{"compound": "gaseous WO2(NH2)2", "system": "name: diamidodioxotungsten", "method": "ωB97M-V//ωB97X-D3(BJ)", "W(5d) character of the attached electron's orbital at the anion's equilibrium geometry [%]": 65, "O(2p) character of the attached electron's orbital at the anion's equilibrium geometry [%]": 12, "W(6s) character of the attached electron's orbital at the anion's equilibrium geometry [%]": 9, "H(1s) character of the attached electron's orbital at the anion's equilibrium geometry [%]": 6, "N(2p) character of the attached electron's orbital at the anion's equilibrium geometry [%]": 4, "RMS orbital radius of the additional electron in the relaxed negative ion [Å]": 1.6}
{"compound": "gaseous WO2Cl", "system": "name: chlorodioxotungsten", "method": "ωB97M-V//ωB97X-D3(BJ)", "W(5d) character of the attached electron's orbital at the anion's equilibrium geometry [%]": 61, "W(6s) character of the attached electron's orbital at the anion's equilibrium geometry [%]": 34, "O(2p) character of the attached electron's orbital at the anion's equilibrium geometry [%]": 4, "RMS orbital radius of the additional electron in the relaxed negative ion [Å]": 1.6}
{"compound": "gaseous WO(NMe2)2", "system": "name: bis(dimethylamido)oxotungsten", "method": "ωB97M-V//ωB97X-D3(BJ)", "W(5d) character of the attached electron's orbital at the anion's equilibrium geometry [%]": 59, "W(6s) character of the attached electron's orbital at the anion's equilibrium geometry [%]": 35, "RMS orbital radius of the additional electron in the relaxed negative ion [Å]": 1.8}
{"compound": "gaseous WOBr4", "system": "name: tetrabromooxotungsten", "method": "ωB97M-V//ωB97X-D3(BJ)", "W(5d) character of the attached electron's orbital at the anion's equilibrium geometry [%]": 68, "Br(4p) character of the attached electron's orbital at the anion's equilibrium geometry [%]": 30, "RMS orbital radius of the additional electron in the relaxed negative ion [Å]": 1.8}
{"compound": "gaseous WOCl4(OH2)", "system": "name: aquatetrachlorooxotungsten", "method": "ωB97M-V//ωB97X-D3(BJ)", "W(5d) character of the attached electron's orbital at the anion's equilibrium geometry [%]": 68, "Cl(3p) character of the attached electron's orbital at the anion's equilibrium geometry [%]": 29, "RMS orbital radius of the additional electron in the relaxed negative ion [Å]": 1.7}